Computed values

HSE06 run on Au3Ag6In2, thin (001)-oriented layer, slab thickness of about 10 Å, indexed in the ordered cell, Ag atoms nearest the surface replaced with Co finished: calculated band gap = 0.00 eV
PBEsol run on Ta3Sn in P4/mmm, neutral point defect V_Sn, 32-atom supercell finished: density of states within about 0.4 eV of the Fermi level = 0.717 states/eV per atom
HSE06 run on NaAgIn2Te4 in I-42m finished: volume = 36.1 Å³ per atom
PET-OMat-S (machine-learned potential) run on dittmarite-type KH2MnPO5 (remark: not the ground state; without LO-TO splitting) finished: top optical phonon = 3447 cm⁻¹
PBEsol run on Mg12S10TeSe in C2 finished: volume = 23.6 Å³ per atom
EAM (force field) run on Cr3Si-type Ta3Pt finished: longitudinal speed of sound in a polycrystal = 3.808 km/s, transverse speed of sound in a polycrystal = 1.739 km/s, elastic Debye temperature = 222.2 K
PBEsol run on Nb8Co in I4/mmm finished: volume = 16.7 Å³ per atom
r²SCAN+rVV10 run on PdSeO3 in C2/m, nanosheet, 1 ML finished: mean electron mass = 0.81 electron masses
PBEsol+DMFT run on Ti3VCN3(11-20) in R3m, 4.4 Å slab finished: calculated band gap = 0.00 eV
GAM run on La4N2SSe2(010) in C2/m, 6.0 Å slab (remark: doubtful: it includes the strain energy of another functional's geometry) finished: surface energy = 0.88 J/m²
HSE06 run on CuAsO4 in C2/c, neutral point defect V_Cu, 36-atom supercell finished: calculated widest gap near the Fermi level = 1.116 eV, calculated gap between filled and empty levels = 0.900 eV, net spin moment of the cell = 3 μB, largest spin moment on one atom = 0.672 μB
r2SCAN run on MgV2O4 in I4_1/amd, point defect Nb_V, 1-in-8 replacement (remark: doubtful: the reference from which the result counts may be unsound) finished: substitution energy = 0.03 eV
AM05 run on orthorhombic perovskite KNbO3, neutral point defect Nb_K, 30-atom supercell, referenced to the pure elements (remark: doubtful: it includes the strain energy of another functional's geometry) finished: defect formation energy = 3.01 eV
rVV10 run on 1T-PtSe2 in P-3m1, point defect Na_Pt, 1-in-18 replacement finished: substitution energy = 0.50 eV
r2SCAN run on ScHfAg(010) in Pnma, 9.5 Å slab finished: density of states within about 0.2 eV of the Fermi level = 1.005 states/eV per atom
r²SCAN+SOC run on W2TiMoSe8 in Pmm2, point defect Br_Se (next to 1 Mo and 2 W), 1-in-16 replacement (remark: doubtful: it includes the strain energy of another functional's geometry) finished: substitution energy = 0.85 eV